We ran r2SCAN on a NaH₃Se₂O₆(101̄) slab (P2₁/c) (outermost layer H (out of HO), subsurface O, O (out of HO), O, NaHSe₂, O and HO, from the bulk band edges) and found that its VBM depth below vacuum is 7.35 eV.